Computed values

[G0W0 from r2SCAN + r2SCAN relaxation energies] ordered ZnSe0.25S0.75 in No. 215, interstitial As (As_i), chemically ordered alloy (remark: a lower state may be missing; the guest may have taken a host atom's site; an unsure finite-size correction; the host's gap may be too narrow; not converged with the cell's size; not checked against measurements): (3+/+) charge transition level above the VBM = 0.80 eV
[r2SCAN ΔSCF on r2SCAN+rVV10 geometries] AlN(0001), with three F for every four top Al atoms, surface Al atom (bonded to 3 N and F; 1.8 Å below the adsorbate-free surface's top heavy atom) beside intact adsorbed BCl3, coverage 1.00 per nm² (remark: its lab check passed, but had no case like this; the slab has an unscreened polarization field; a bond of the surface opens): final-state contribution to the Al 2p3/2 core-level shift relative to the substrate peak = 0.28 eV